{"formula": "Cd4Hg2SeSTe4", "sg": "C2", "xc": "DFT-PBEsol", "remark": "doubtful: the gap is so narrow that the bands may be crossed or inverted", "computed band gap [eV]": 0.0}
{"formula": "BiSbSe2Te", "case": "neutral Te vacancy (next to 4 Bi and 2 Sb) in a sheet, 20-atom cell", "xc": "vdW-DF-cx", "electron work function [eV]": 5.0}
{"formula": "FeB-type TiSi", "sg": "Pnma", "case": "(001) surface, 5.0 Å film", "xc": "DFT-PBE", "surface energy per unit area [J/m^2]": 2.4}
{"formula": "SnSiGe2", "sg": "P3m1", "case": "(11-20) face, H-passivated thin film, t = 6.1 Å", "xc": "PET-MAD-S 1.6 (machine-learned potential)", "E_surf with the bulk solid and H2 molecules as reference states [J/m^2]": 0.381}
{"formula": "Zr2CN", "sg": "Pm", "case": "chlorine-for-carbon substitution (site 2 of 4), 12.5% Cl doping", "xc": "DFT-r2SCAN", "lattice constant a [angstrom]": 5.590, "lattice parameter b [angstrom]": 3.263, "lattice parameter c [angstrom]": 11.30, "mean dopant–neighbour distance over the 6 closest atoms [angstrom]": 2.527, "volume change per atom [%]": 2.432}
{"formula": "Li4La4SiGe5", "sg": "Cm", "xc": "DFT-PBEsol", "mean atomic volume [Å³/atom]": 21}
{"formula": "PdAg2", "sg": "C2/m", "case": "(1 0 0) face, 8.5 Å slab", "xc": "EAM (force field)", "surface energy per unit area [J/m^2]": 1.4}
{"formula": "La2O2Se", "sg": "P-3m1", "case": "(11-20) face, 8.1 Å slab", "xc": "DFT-PBE", "remark": "doubtful: it includes the strain energy of another functional's geometry", "surface energy per unit area [J/m^2]": 0.8}
{"formula": "CaAsTe3", "sg": "R-3", "case": "2D form, 2 monolayers", "xc": "r²SCAN+D4", "ionization potential (IP) [eV]": 6.0}
{"formula": "SiGeC14", "sg": "Imm2", "xc": "DFT-PBEsol", "remark": "doubtful: it includes the strain energy of another functional's geometry", "formation energy per atom [eV atom⁻¹]": 0.5}
{"formula": "ZrTiNbN3", "sg": "I4mm", "case": "neutral missing nitrogen atom (next to 1 Nb, 4 Ti and 1 Zr), biaxially strained by -1% in the (001) plane, supercell of 30 atoms, pure-element chemical potentials", "xc": "PET-MAD-S 1.6 (machine-learned potential)", "formation energy [eV]": 2.3}
{"formula": "rammelsbergite (NiAs2)", "sg": "Pnnm", "case": "(010) surface, 8.6 Å film", "xc": "DFT-PBE", "surface energy per unit area [J/m^2]": 0.9}